Calculated properties

| Formula | Case | Method | Remark | Result |
|---|---|---|---|---|
| interstitial H near the SiO2/Si0.5Ge0.5(001) interface, with Si0.5Ge0.5 strained to match Si | interface 1, 8.6 Å into the Si0.5Ge0.5, charge-dependent bonding: 1 Ge + 1 Si (q = +1), 1 Si (q = -1) | HSE06 hybrid DFT | one site in one model; includes a wider rearrangement of the stack; this method missed its lab check | (+1/-1) charge transition level above the VBM of Si0.5Ge0.5 0.25 eV; (+1/-1) charge transition level below the CBM of Si0.5Ge0.5 0.48 eV; Et − Ev (+1/-1), a-SiO2 4.22 eV; E_CBM(a-SiO2) − ε(+1/-1) 3.25 eV |
| N on Ge's site with added H near the interface of pseudomorphic Si0.5Ge0.5 on Si(001) | z = 3.1 Å into Si0.5Ge0.5, with z = 0 at interface 1 | TASK | one site in one model; the passivant doesn't stay bonded at the defect; the same calculation in HSE06 missed its lab check | (0/-1) charge transition level above the VBM of Si0.5Ge0.5 0.46 eV |